[the Bethe-Salpeter equation (on r2SCAN's bands, from G0W0's gap)] RbSnVO4 (P3), gap: G0W0: calculated photon energy of the first bright exciton (counted from G0W0's gap) = 4.07 eV
[r²SCAN] cubic Ac3Cu3Sb4 (I-43d): density = 8.62 g/cm³, energy above competing phases = 23 meV/atom, cohesive energy = 4.15 eV/atom
[r²SCAN] cubic Sc3Rh4In (Im-3m): calculated band gap = 0.00 eV
[r²SCAN] rhombohedral Li6CuSi2 (R-3m): volume = 16.0 Å³ per atom